DFT results

With DD-PBE0 on HSE06 geometries, we obtain for Mg on Hf's site next to W on Hf's site in HfZrO4 (Pc) (polar orthorhombic phase, Hf and Zr in alternate (001) planes, charge -2, spin 1, about C1 symmetry, nucleus: O with 1 W at 2.02 Å and 2 Zr at 2.06 to 2.16 Å, 2.02 Å from the atom with the most spin) a ¹⁷O A_iso of 1.00 MHz, a ¹⁷O anisotropic HFCC A_aniso (A∥ = A_iso + 2A_aniso) of 2.80 MHz, a ¹⁷O quadrupole coupling constant of -2.58 MHz and a Voronoi atomic spin population ρ of 0.068 electrons. Calculations on a surface C atom (bonded to 3 C, and to Cl of the adsorbate; 0.1 Å above the adsorbate-free surface's top heavy atom) beside reacted BCl3 (split into BCl2 (on C) and Cl (on C)) on unpassivated diamond (100) 2×1 with symmetric dimers (0.99 nm⁻² coverage) with r2SCAN+rVV10 (remark: other products may be lower) yield a C-C bond length (min) of 1.53 Å, a longest C-C bond distance of 1.65 Å and a surface–adsorbate C–Cl bond length of 1.79 Å.